According to r2SCAN molecular dynamics, the recoil ejection of HfCl from the surface of amorphous HfO2 with 6.7 OH per nm², then modified (OH replaced by Cl: 3.3 per nm²) (kick along the outward normal to the group HfCl as a whole with ligands that it shared with its neighbours, which has 5 Hf-O, 1 Hf-Cl and 1 Cl-Hf bonds to the surface and whose Hf lies 3.39 Å below the highest atom, 1.19 nm² cell at 0 K) (remark: not checked against measurements; may be off, as the trajectory didn't conserve energy well; a learned potential made the glass) has a residual outward E<sub>trans</sub> of escaped HfCl<sub>2</sub>(OH)<sub>2</sub> (est., E<sub>recoil</sub> = 14.33 eV) of 0.19 eV.